Simulation summary

According to r2SCAN+rVV10, AlEt3 adsorbed on fluorinated anatase TiO2(101), with 5.2 terminal F and 5.2 bridging F per nm² (0.86 intact molecules per nm²) (remark: the gap nearly closes, so it's sensitive to the cell and method; at best metastable, as a reacted form is lower in r2SCAN+rVV10) has a shortest adsorbate–surface Al–F distance of 1.77 angstrom, a largest change in aluminum-carbon bond length on adsorption of 0.295 angstrom, a largest change in C–C bond distance upon adsorption of -0.051 angstrom and a largest change in carbon-hydrogen bond length on adsorption of -0.010 angstrom.